| compound | space group | system | functional | remark | result |
|---|---|---|---|---|---|
| amorphous InGaZnO4 of low density (4.75 g/cm³) | - | Zn atom (bonded to 4 O; 3.60 Å from the defect) at an O vacancy (charge +2; the missing O was bonded to 3 In and 1 Ga; nearest metals In at 2.0 Å, Ga at 2.2 Å, In at 2.4 Å, In at 2.8 Å and Zn at 3.5 Å) | LAK on r2SCAN geometries | such values missed their lab check; a learned potential made the glass; the sign means little, as η is near 1 | ⁶⁷Zn quadrupole coupling constant (C_Q) -25.6 MHz |
| NiAl | Pm-3m | unsupported 1.82-nm-thick nanosheet with (110) faces, made, 9-atomic-layer slab, ordered F adsorption on the top side at a coverage of 8.6 × 10¹⁴ atoms/cm² | r2SCAN | this method missed its lab check on elements' work functions | work function Φ averaged over both faces 4.99 eV |
| clean (110) surface of RuAl | - | surface Ru atom (bonded to H, 6 Al and 4 Ru; level with the adsorbate-free surface's top heavy atom; one of 2 alike) beside reacted SiH4 (split into SiH2 (on Ru) and 2 × H (on Ru)), at a coverage of 1.00/nm² | r2SCAN on r2SCAN+rVV10 geometries | other products may be lower | ground-state Bader charge of Ru -1.64 e; Ru Bader charge (core-hole state, incl. hole charge) -1.50 e |
| InCl<sub>3</sub> on clean Si(100)-p(2×2) with buckled dimers | - | intact molecule, surface coverage 0.85 nm^-2 | HSE06-D3//r2SCAN+rVV10 | the same calculation in r2SCAN+rVV10 missed its lab check; partly dissociated, with a bond stretched by over 18%; counts from the monomer, though the vapour can be largely dimers; at best metastable, as a reacted form is lower in r2SCAN+rVV10 | binding energy to the surface (negative if bound) -3.60 eV |
| single Ta atom on suspended single-layer 1T-HfS<sub>2</sub> with one V_S in the top face | - | TS for passing through the sheet | r2SCAN+rVV10 | the spin state depends on the k-mesh | Hirshfeld spin population of Ta, N↑ − N↓ 0.01 μB; total spin moment of the cell 1 μB |
| the gas-phase protolysis SiH2I2 + N2H4 → SiHI2NHNH2 + H2 | - | - | CCSD(T)//ωB97X-D3(BJ) | - | ΔH<sub>rxn</sub> at 298 K -58.9 kJ/mol |
| PF<sub>2</sub>/RhSi(011) (MnP-type, Si-terminated, axes b < a < c) | - | - | rev-vdW-DF2 | this method missed its lab check | ΔE<sub>f</sub> (vs. HF(g), PH<sub>3</sub>(g), H<sub>2</sub>(g)) -1.83 eV |
| gas-phase protolysis Ru(EtCp)2 + HI → Ru(EtCp)I + EtCpH | - | EtCpH: 1-ethylcyclopentadiene | ωB97X-D3(BJ) | - | new Ru–I bond length in the first product 2.56 Å; Mayer bond index for the Ru-I bond formed in the first product 0.96; Ru Hirshfeld charge (first product) 0.27 e; H-C distance (new bond, second product) 1.11 Å; Mayer's bond order for the new hydrogen-carbon bond in the second-listed product 0.92 |
| Al | Fm-3m | N trapped at a vacancy, N next to 4 Al | PBEsol on rescaled r2SCAN geometries | not checked against measurements; a site further from the vacancy may bind it more | binding energy of interstitial nitrogen to the vacancy excluding ZPE (positive for attraction) -0.04 eV; N–vacancy binding energy (relative to interstitial N, positive for attraction, with r2SCAN ZPE correction) -0.04 eV |
| In-Ga-Zn oxide (amorphous, 1:1:2 metal atomic ratio) | - | O atom (neighbours Zn at 1.92 Å (which has 4 O), Zn at 2.01 Å (3 O), Zn at 2.07 Å (4 O), Zn at 2.13 Å (4 O); 2.49 Å from the defect) at an O vacancy (charge 0; the missing O was bonded to 1 In and 3 Zn; nearest metals In at 1.6 Å, Zn at 1.8 Å, Zn at 2.3 Å, Zn at 2.4 Å and Ga at 3.6 Å) | r2SCAN | not checked against measurements; a learned potential made the glass; with the core hole its sign may differ | O 1s binding energy shift in the initial-state approximation, relative to the O mean in the pristine film 0.66 eV; initial-state O 1s core-level binding energy shift relative to the same atom in the defect-free structure 0.67 eV |
| B_Mo in MoSi<sub>2</sub>(10-11) (hexagonal, Si termination, site depth 4.6 Å) | - | B displaced from the lattice site after relaxation | rev-vdW-DF2 | this method missed its lab check on pure metals; metastable, as the impurity lies lower away from the site | substitutional impurity formation energy (μ_B set by gaseous BH<sub>3</sub> minus 3/2 H<sub>2</sub>, μ_Mo by bulk solid Mo) 3.48 eV |
| HfN | Fm-3m | Cl randomly substituted for N, N-site fraction 6%, overall site fraction 2.9/100 | PBEsol | - | calculated density 13.8 g/cm^3; (V − V<sub>perfect</sub>)/V<sub>perfect</sub> at equal number of lattice sites (uncertainty ≥ 0.5 pp) 2.7 % |
| wurtzite AlN | - | Vac<sub>Al</sub>-O<sub>N</sub>, lowest formation energy configuration for each q | r2SCAN | the spin is unsure; not checked against measurements | minimum principal component of the elastic dipole tensor for q = 0 (positive = expansive) 0.3 eV; middle principal value of the elastic dipole tensor P<sub>ij</sub> at q = 0 (positive = expands the crystal) 0.5 eV; largest principal value of the elastic dipole tensor in charge state 0 (positive for lattice expansion) 6.3 eV |
| a-InZnO (In:Zn = 1:1) | - | O atom (bonded to 3 In and 1 Zn; 3.84 Å from the defect) at an O vacancy holding one H (charge +1; as H on metal; the missing O was bonded to 4 In; nearest metals In at 2.1 Å, In at 2.2 Å, In at 2.8 Å, Zn at 3.2 Å and In at 3.2 Å) | r2SCAN | such values missed their lab check; a learned potential made the glass; includes a lasting rearrangement of the glass | C_Q (e²qQ/h) of ¹⁷O -3.16 MHz; EFG tensor asymmetry 0.74 |
| MoO<sub>2</sub>(NH)_ads → MoO<sub>2</sub>_ads + NH_ads on Mo<sub>2</sub>N(001) (β phase, Mo/N surface termination) | - | - | optB88-vdW//rev-vdW-DF2 | this method puts whole depositions too far uphill | energy change of the surface reaction, each species adsorbed on its own -0.39 eV |
| gas-phase reaction Hf(N(CH3)2)4 + SiH3NHSiH3 → Hf(N(SiH3)2)(N(CH3)2)3 + HN(CH3)2 | - | second reactant: a molecular model of an imide bridge; surface modeled: silicon nitride | ωB97M-V//ωB97X-D3(BJ) | - | Eckart transmission coefficient for the highest-energy transition state at 100 °C 1; Eckart transmission coefficient for the highest-energy transition state at 200 °C 1; Eckart transmission coefficient for the highest-energy transition state at 300 °C 1; Eckart transmission coefficient for the highest-energy transition state at 400 °C 1 |
| gas-phase reaction e + In(OH<sub>2</sub>) → H<sub>2</sub>O⁺ + In + 2e | - | - | B2GP-PLYP-D3(BJ)//ωB97X-D3(BJ) | not checked against measurements | thermodynamic threshold (T = 0 K) 12.60 eV |
| single Ti atom on suspended h-BN monolayer with a tetravacancy centred on one N whose 6 edge atoms are substituted by O | - | - | r2SCAN+rVV10 | this method missed its lab check | adsorption energy at the most stable site, relative to the isolated atom (positive = bound) 0.99 eV; energy at the top of the pass-through barrier, relative to the atom far from the sheet -0.85 eV; relative energy of the deepest site (zero: Ti atom in its bulk) 3.89 eV; E<sub>f</sub> of the penetration transition state (μ_Ti = bulk Ti) 4.03 eV; lowest-energy-site energy with respect to an adatom on the pristine monolayer -0.15 eV; energy of the penetration transition state referenced to the adatom on the pristine sheet -0.01 eV |
| bixbyite In<sub>2</sub>O<sub>3</sub> | - | Ru<sub>i</sub> defect, each chemical potential set to the energy per atom of the pure element | HSE06 | a lower state may be missing; an unsure finite-size correction; a hybrid suits this metal reservoir poorly; not checked against measurements | formation energy at the VBM for charge state +5 -3.94 eV |
| the reaction OCHNCH(O)CO* → OCHNCHCO* + O* on Cu(111) | - | - | harmonic transition-state theory on optB88-vdW//rev-vdW-DF2 | the same calculation in rev-vdW-DF2 missed its lab check on barriers | 200 °C forward rate constant, log10(k/s⁻¹) 3.6; 300 °C forward rate constant, log10(k/s⁻¹) 5.2; 400 °C forward rate constant, log10(k/s⁻¹) 6.3; log10 of the reverse reaction rate per site in s⁻¹ at unit coverages and 300 °C 8.1 |
| In-Ga-Zn oxide (amorphous, 10:1:1 metal atomic ratio) | - | In atom (bonded to 5 O; 3.51 Å from the defect) at an O vacancy holding one H (charge -1; as H on metal; the missing O was bonded to 3 In; nearest metals Ga at 1.6 Å, In at 2.1 Å, In at 2.1 Å, In at 2.2 Å and In at 3.9 Å) | r2SCAN | such values missed their lab check, which had only other elements; a learned potential made the glass; it may ionize in a larger cell; metals trap two of the electrons, and in HSE06 such forms are almost never as stable as charge +1 | nuclear quadrupole interaction constant C_Q(¹¹⁵In) 187 MHz; EFG tensor asymmetry 0.79 |
| elementary step OSiO* + * → SiO* + O* on Rh(111) | - | - | r2SCAN+rVV10//rev-vdW-DF2 | not checked against measurements; the slab's lower magnetic state isn't used | energy change of the surface reaction, each species adsorbed on its own 0.01 eV |
| transfer of one nitrogen atom from N<sub>2</sub>O* to the surface, leaving NO*, on Ru(0001) initially covered with 1.9 EtCp groups/nm² | - | 1.59 nm² of surface per periodic cell | rev-vdW-DF2 | not checked against measurements | energy change of the surface reaction, each species adsorbed on its own -1.89 eV |
| a-InGaO (In:Ga = 3:1) | - | O atom (bonded to 2 In and 1 Ga at 1.89 to 2.11 Å), melt-quench model no. 4, without defects | r2SCAN with semicore states | such values missed their lab check; a learned potential made the glass | C_Q (e²qQ/h) of ¹⁷O 4.84 MHz |
| amorphous Al2O3 with 7.2 OH per nm² | - | bis(ethylbenzene)molybdenum adsorbed on a full inhibitor layer of acetic acid (bound by AcOH + OH* → C2H3O2* + H2O; 5.4 per nm²), less one molecule per cell,, 1.11 nm² cell | transition-state theory on optB88-vdW//r2SCAN+rVV10 | not checked against measurements; one patch of a glass that a learned potential made; the reference layer relaxed to a lower form; the slab has a lower form; with estimated vibrations | 150 °C rate constant for desorption as the intact molecule, as log10(k/s⁻¹) 8.5; 250 °C rate constant for desorption as the intact molecule, as log10(k/s⁻¹) 10.4; 350 °C rate constant for desorption as the intact molecule, as log10(k/s⁻¹) 11.7 |
| a-HfO<sub>2</sub>-coated a-InGa<sub>3</sub>Zn<sub>2</sub>O<sub>8</sub> | - | Hf atom (bonded to 6 O at 2.02 to 2.29 Å; 2.2 Å from the defect's centre; 5.0 Å into the amorphous HfO2 from the interface) at an O vacancy (charge +2; 5.8 Å into the amorphous HfO2 from the interface) in a stack | r2SCAN ΔSCF on HSE06 geometries | atoms' shifts narrowly missed their lab check; one small model of the interface; the frozen core made Hf's shifts 21% too large in test molecules | Hf 4f core-level shift with respect to the mean binding energy in the interior of a-HfO<sub>2</sub> without the defect 0.18 eV |
| gaseous tetrakis(dimethylamido)molybdenum (Mo(NMe2)4) | - | Mo atom (bonded to 4 N), isolated molecular species | r2SCAN+rVV10 | - | Mo-N bond distance 1.94 Å |
| one Ir atom on unsupported monolayer h-BN with a hole formed by removing one N and its three neighbours, its 6 rim atoms each bonded to one H | - | - | HSE06+rVV10 on r2SCAN+rVV10 geometries | the same calculation in r2SCAN+rVV10 missed its lab check | energy at the top of the pass-through barrier, relative to the atom far from the sheet -0.20 eV; energy of the penetration transition state referenced to the adatom on the pristine sheet 0.70 eV |
| monoclinic HfO<sub>2</sub> | - | Si<sub>Hf</sub> defect | r2SCAN with HSE06 band edges + a polaron self-interaction correction | the carriers may be the host's own; a charge may not be stable; the host's gap may be too narrow; the carriers probably lie mostly on the host's atoms | (2+/+) charge transition level above the VBM 0.85 eV; (2+/+) charge transition level below the CBM 4.83 eV |
| TiN(111) ending in a complete oxygen layer at the would-be nitrogen sites, with every third O atom bonded to H | - | reaction O-H* + Mo(NMe2)4 → O-Mo(NMe2)3* + HNMe2 (Mo(NMe2)4 = tetrakis(dimethylamido)molybdenum), cell footprint 0.93 nm² | r2SCAN+rVV10 | not checked against measurements | ΔE, separated reactants → separated products -1.80 eV |
| Si<sub>3</sub>N<sub>4</sub> | - | primary Si recoil, β-Si<sub>3</sub>N<sub>4</sub> structure, PKA coordinated by 4 N, 182-atom supercell, 0 K, recoil direction [0.23 0.03 -0.26 1], 60° from the direction to a bonded neighbor, impact parameter 1.2 Å with the N atom 3.4 Å ahead | r2SCAN molecular dynamics | not checked against measurements | threshold displacement energy for any permanent damage 34.2 eV; displacement threshold T<sub>d</sub> for generating any Frenkel pair 34.2 eV |
| aqueous reaction HF + H6F2O4Si4 (SMILES F[Si]1(F)O[SiH2]O[SiH2]O[SiH2]O1) → SiF3(OSiH2OSiH2OSiH2OH) | - | non-ionized species at 1 mol·L⁻¹ in pure water, solvent not modeled explicitly | PBE0-D3(BJ)/SMD//B3LYP-D4 | checked against only a few measurements; the continuum hydrates HF too weakly | Gibbs free energy of reaction at 25 °C 12.9 kJ/mol |